Computed values

Task: estimate the r2SCAN+rVV10 result for a pseudomorphic W film on Zn(0001).
Answer: lower principal misfit strain (positive if stretched) (against its own bcc (110)) -17.9 %, higher principal misfit strain (positive if stretched) (against its own bcc (110)) 0.5 % and biaxial misfit strain (positive if stretched) (against fcc (111) at the same volume per atom) -7.9 %

Task: estimate the transition-state theory on rev-vdW-DF2//r2SCAN+rVV10 result for the etch step *Ti + *OH + HF(g) → *Ti-F + H2O(g) (HF turning OH into H2O; once the site has reacted with 1 HF) on bare anatase TiO2(101) (1.16 nm² cell) (remark: not checked against measurements; the barrier may be largely the molecule's release from another site; the products lie above the transition state).
Answer: log10 of the rate of crossing the barrier in s⁻¹ (from the gas at 1 Torr, per free site, 600 °C) 4.1, log10 of the rate constant of crossing the barrier in s⁻¹ (from the adsorbed state, 25 °C) 7.3, log10 of the rate constant of crossing the barrier in s⁻¹ (from the adsorbed state, 250 °C) 9.7 and log10 of the rate constant of crossing the barrier in s⁻¹ (from the adsorbed state, 600 °C) 11.1

Q: What does r2SCAN with HSE06 band edges give for an As-for-Li substitution in ferroelectric LiTaO3 (space group R3c) (μ_i = μ_i(pure element) for every species) (remark: not checked against measurements)?
A: The formation energy with Fermi level in mid gap is 3.02 eV and the most stable charge with Fermi level in mid gap is 4 e.

Task: estimate the ωB97M-V//ωB97X-D3(BJ) result for gaseous Mo(PMe3)2 (name: bis(trimethylphosphine)molybdenum).
Answer: change in the cation's energy on relaxing from the neutral's geometry -0.10 eV

Q: What does r2SCAN-D4//ωB97X-D3(BJ) give for e + TaF3Cl2 → F + TaF2Cl2+ + 2e (dissociative ionization, gas phase) (remark: not checked against measurements)?
A: The thermochemical threshold energy at 0 K is 13.11 eV.

Q: What does LAK on r2SCAN geometries give for an In atom (bonded to 5 O at 2.08 to 2.19 Å) in amorphous In-Ga-Zn oxide (In:Ga:Zn = 4:2:3) (defect-free, quenched sample 1) (remark: such values missed their lab check, which had only other elements; a learned potential made the glass)?
A: The quadrupole coupling C_Q of ¹¹⁵In is 267 MHz.

Q: What does rev-vdW-DF2 give for Pt in place of one Rh atom 1.2 Å below the Rh(110) surface (remark: this method missed its lab check on pure metals)?
A: The substitution energy (Pt taken from solid Pt, Rh returned to solid Rh) is -0.15 eV and the segregation energy (from the like site 5.2 Å deep, negative if this site is favored) is -0.12 eV.

Q: What does ωB97X-D3(BJ) give for gaseous In(OiPr)2⁻ (singlet, anion of: diisopropoxoindium)?
A: The zero-point energy is 5.275 eV.

Task: estimate the transition-state theory on RPBE result for a Cl monomer on Ni(111) (remark: the same calculation in r2SCAN+rVV10 missed its lab check on barriers; only a scale, as the barrier is under 3 kT).
Answer: rate per path of hopping in the easiest direction (250 °C) 1.7e+11 s⁻¹ and rate per path of hopping in the easiest direction (400 °C) 3.2e+11 s⁻¹

Task: estimate the HSE06 result for Mn at an interstitial site in beta-Si3N4 (space group P63/m) (remark: a lower state may be missing; this method missed its lab check).
Answer: highest stable charge 2 e

Q: What does r2SCAN give for Sn on the Al site at the Σ3 (112)[1-10] symmetric tilt grain boundary of CsCl-type NiAl (solute concentration per unit boundary area: 1.24 nm⁻²) (remark: not checked against measurements)?
A: The segregation energy from the same sort of site in bulk NiAl (negative if bound) (most stable site) is -0.32 eV.

Q: What does LAK on r2SCAN geometries give for a Zn atom (bonded to 4 O; 2.69 Å from the defect) at an O vacancy holding two H (charge +2; as one H on metal and a hydroxyl; the missing O was bonded to 2 In and 2 Zn; nearest metals In at 2.2 Å, In at 2.6 Å, Zn at 2.7 Å, Zn at 3.0 Å and In at 3.8 Å) in amorphous indium gallium zinc oxide with an atomic ratio of In:Ga:Zn = 2:1:2 (remark: such values missed their lab check; a learned potential made the glass; the structure isn't a minimum in HSE06; the sign means little, as η is near 1)?
A: The quadrupole coupling C_Q of ⁶⁷Zn is -37.0 MHz.